Computed values

## triclinic C10H20CaN2O8S2 [P-1]
r2SCAN+rVV10 results
C45: 13.0 GPa
C46: 1.1 GPa
C56: 0.2 GPa

## monoclinic CuPS4 [C2/c]
r2SCAN+rVV10 results
C44: 5.7 GPa
C55: 22.5 GPa
C66: 3.0 GPa
C15: 41.1 GPa
C25: -0.5 GPa
C35: 8.4 GPa